Simulation summary

| Crystal | Symmetry | System | Method | Work function [eV] |
|---|---|---|---|---|
| elemental tantalum | - | thin film exposing the (001) face, roughly 13 angstroms thick | PBE | 3.8 |
| ordered Zr0.5Ti0.5Si2 | Pmmn, orthorhombic | (010) slab, t_film = 3.6 Å | r2SCAN | 4.2 |
| ordered W0.5Mo0.5 | - | thin film exposing the (010) face, t_film ≈ 9 Å, surface ∥ parent {110}_cubic, outermost Mo → Ru | PBEsol | 4.9 |
| Ru2Al3 | I4/mmm, tetragonal | (001) slab, t_film = 7.1 Å | optB86b-vdW | 3.5 |
| TiPtSi2 | Pmc21, orthorhombic | (010) slab, t_film = 9.4 Å | PBE | 4.8 |
| Nb2CSb MAX phase | - | (11-20) slab, t_film = 6.6 Å | r2SCAN | 4.1 |
| ZrTaC2 | P4/mmm, tetragonal | (110) slab, t_film = 4.6 Å | LDA | 3.3 |
| ZrMoS4 | Pmmn, orthorhombic | two-dimensional structure, 2 layers thick | LDA | 6.4 |
| TiIrSi2 | P21/m, monoclinic | (001) slab, t_film = 18.1 Å | WC | 4.9 |
| TiNbRu2 | P4/mmm | (110) surface, 8.6 Å film | PBE | 4.6 |
| NbW | Cmme, orthorhombic | (100) slab, t_film = 9.7 Å | PBE | 3.9 |
| ReSTe | F-43m, cubic | (001) slab, t_film = 5.1 Å | PBE | 4.8 |
| copper | - | thin film exposing the (001) face, ~7 Å thick, outermost Cu replaced by Sn | r2SCAN+D3(BJ) | 3.8 |
| PdNi2 | C2/c | (001) surface, 10.5 Å film | PBEsol | 5.2 |
| Cd3S2Te | P-3m1, trigonal | (11-20) slab, t_film = 6.0 Å | rev-vdW-DF2 | 5.0 |
| RuVO4 | P21/c | (010) surface, 4.8 Å film | r2SCAN | 5.7 |